Computed values

optB88-vdW gives Hg2S [Pn-3m] (remark: doubtful) a density of states within about 0.2 eV of the Fermi level of 0.704 states/eV per atom.
PET-OMat-S (machine-learned potential) gives MgInAlO4 [R3m] a bulk modulus of 154 GPa.